Calculated properties

crystal  symmetry  theory  remark  result
Cu5Au4Zn  C2/m  r2SCAN  -  elastic constant (C46) 8.0 GPa
BaGeB2Se6  P1  r2SCAN  -  elastic constant (C45) 4.6 GPa; elastic constant (C46) 5.6 GPa; elastic constant (C56) 0.9 GPa
C10H19Br2N3  P2_1  r2SCAN+rVV10  -  elastic constant (C44) 9.0 GPa; elastic constant (C55) 4.5 GPa; elastic constant (C66) 4.2 GPa; elastic constant (C15) 1.6 GPa; elastic constant (C25) -2.2 GPa; elastic constant (C35) 2.6 GPa
Ba2Mn2P2N  C2/m  r2SCAN  -  elastic constant (C44) 33.0 GPa; elastic constant (C55) 37.6 GPa; elastic constant (C66) 41.1 GPa; elastic constant (C15) -2.7 GPa; elastic constant (C25) 9.8 GPa; elastic constant (C35) -5.8 GPa
Sr2SiS4  P2_1/m  r2SCAN  -  elastic constant (C44) 18.7 GPa; elastic constant (C55) 27.9 GPa; elastic constant (C66) 10.4 GPa; elastic constant (C15) -16.1 GPa; elastic constant (C25) 1.3 GPa; elastic constant (C35) 1.4 GPa
RbCr5Te8  C2/m  r2SCAN+rVV10  -  elastic constant (C46) 5.5 GPa
LuV6Sn6  P6/mmm  r2SCAN  -  elastic constant (C11) 255 GPa; elastic constant (C12) 76.2 GPa; elastic constant (C13) 59.6 GPa; elastic constant (C33) 267 GPa; elastic constant (C44) 77.8 GPa
Ca2Ru2B2C  C2/m  r2SCAN  -  elastic constant (C46) 5.1 GPa
Pt5B2  C2/c  r2SCAN  -  elastic constant (C46) -3.6 GPa
Cu2AuSnSe4  I-42m  r2SCAN  -  elastic constant (C11) 79.4 GPa; elastic constant (C12) 59.4 GPa; elastic constant (C13) 58.7 GPa; elastic constant (C33) 83.3 GPa; elastic constant (C44) 23.4 GPa; elastic constant (C66) 28.2 GPa
Nb5Ir4Zn  P4/mmm  r2SCAN  -  elastic constant (C11) 394 GPa; elastic constant (C12) 148 GPa; elastic constant (C13) 167 GPa; elastic constant (C33) 366 GPa; elastic constant (C44) 132 GPa; elastic constant (C66) 46.1 GPa
SrCaZn2  Amm2  r2SCAN  -  elastic constant (C44) 19.9 GPa; elastic constant (C55) 15.5 GPa; elastic constant (C66) 19.8 GPa
Sr3LaBi4Cu2O12  P1  r2SCAN+rVV10  -  elastic constant (C11) 144 GPa; elastic constant (C12) 53.4 GPa; elastic constant (C13) 31.8 GPa; elastic constant (C22) 132 GPa; elastic constant (C23) 28.6 GPa; elastic constant (C33) 81.0 GPa
Ta2V3Mn  P6_3/mmc  r2SCAN  -  elastic constant (C11) 353 GPa; elastic constant (C12) 148 GPa; elastic constant (C13) 175 GPa; elastic constant (C33) 351 GPa; elastic constant (C44) 94.1 GPa
C7H8O9PbS  P-1  r2SCAN+rVV10  -  elastic constant (C11) 48.3 GPa; elastic constant (C12) 30.1 GPa; elastic constant (C13) 21.4 GPa; elastic constant (C22) 73.3 GPa; elastic constant (C23) 24.6 GPa; elastic constant (C33) 56.1 GPa
Pt2Se3  R-3m  r2SCAN+rVV10  -  elastic constant (C11) 177 GPa; elastic constant (C12) 64.4 GPa; elastic constant (C13) 35.9 GPa; elastic constant (C33) 44.7 GPa; elastic constant (C44) 29.5 GPa; elastic constant (C14) 16.0 GPa
LaY7O12  C2/c  r2SCAN  -  elastic constant (C11) 236 GPa; elastic constant (C12) 111 GPa; elastic constant (C13) 91.4 GPa; elastic constant (C22) 213 GPa; elastic constant (C23) 112 GPa; elastic constant (C33) 231 GPa
SnSO4  P-1  r2SCAN+rVV10  -  elastic constant (C45) -1.4 GPa; elastic constant (C46) 1.9 GPa; elastic constant (C56) -2.8 GPa
ScMoB4  Immm  r2SCAN  -  elastic constant (C44) 229 GPa; elastic constant (C55) 226 GPa; elastic constant (C66) 257 GPa
Ni3Rh4Ge  I4/mmm  r2SCAN  -  elastic constant (C11) 347 GPa; elastic constant (C12) 129 GPa; elastic constant (C13) 190 GPa; elastic constant (C33) 285 GPa; elastic constant (C44) 129 GPa; elastic constant (C66) 41.8 GPa
GeAs4S8  F-43m  r2SCAN  elastically unstable  elastic constant (C11) 9.4 GPa; elastic constant (C12) 61.9 GPa; elastic constant (C44) 11.3 GPa
C13H14Cl2CoN2  Imm2  r2SCAN+rVV10  -  elastic constant (C11) 23.3 GPa; elastic constant (C12) 6.4 GPa; elastic constant (C13) 6.7 GPa; elastic constant (C22) 43.7 GPa; elastic constant (C23) 18.2 GPa; elastic constant (C33) 26.3 GPa
SrCuPuS3  Cmcm  r2SCAN  elastically unstable  elastic constant (C44) -5.9 GPa; elastic constant (C55) 30.4 GPa; elastic constant (C66) 39.9 GPa
Ni7SbP2  I4/mmm  r2SCAN  -  elastic constant (C11) 301 GPa; elastic constant (C12) 145 GPa; elastic constant (C13) 141 GPa; elastic constant (C33) 299 GPa; elastic constant (C44) 83.8 GPa; elastic constant (C66) 24.3 GPa
Mg2PdSi2  C2/m  r2SCAN  -  elastic constant (C11) 148 GPa; elastic constant (C12) 57.8 GPa; elastic constant (C13) 85.3 GPa; elastic constant (C22) 167 GPa; elastic constant (C23) 59.8 GPa; elastic constant (C33) 128 GPa
Y4MgMn3O12  P-1  r2SCAN+U  -  elastic constant (C44) 115 GPa; elastic constant (C55) 88.6 GPa; elastic constant (C66) 87.8 GPa; elastic constant (C14) 1.0 GPa; elastic constant (C15) -4.6 GPa; elastic constant (C16) -1.6 GPa
Li3PSe4  P-43m  r2SCAN+rVV10  -  elastic constant (C11) 22.9 GPa; elastic constant (C12) 3.3 GPa; elastic constant (C44) 2.4 GPa
B2 LaMg  -  r2SCAN  -  elastic constant (C11) 46.6 GPa; elastic constant (C12) 28.5 GPa; elastic constant (C44) 37.3 GPa
Ge7Si9  P1  r2SCAN  -  elastic constant (C45) 0.0 GPa; elastic constant (C46) 0.0 GPa; elastic constant (C56) 0.1 GPa
Sr8MgAg2  C2/m  r2SCAN  elastically unstable  elastic constant (C11) 28.5 GPa; elastic constant (C12) 12.8 GPa; elastic constant (C13) 12.5 GPa; elastic constant (C22) 30.6 GPa; elastic constant (C23) 7.1 GPa; elastic constant (C33) 28.3 GPa
KCo2In9  P6/mmm  r2SCAN  -  elastic constant (C11) 104 GPa; elastic constant (C12) 39.4 GPa; elastic constant (C13) 25.2 GPa; elastic constant (C33) 89.0 GPa; elastic constant (C44) 36.6 GPa
KVP2O7  P2_1/c  r2SCAN+U  -  elastic constant (C46) 1.0 GPa